Q: What does DFT-HSE06 give for Al3InN2P2 [Cm, No. 8]?
A: The volume is 15.8 Å³ per atom.

Task: estimate the DFT-HSE06 result for ZrRh2 [P63/mmc].
Answer: volume 15.8 Å³ per atom

Q: What does DFT-PBEsol give for Sn2Ni2CuAg3 [Amm2, No. 38]?
A: The volume is 15.5 Å³ per atom.

Task: estimate the DFT-HSE06 result for Bi2Pd4Zr3As2 [I-42m, No. 121].
Answer: mean electron effective mass 0.24 electron masses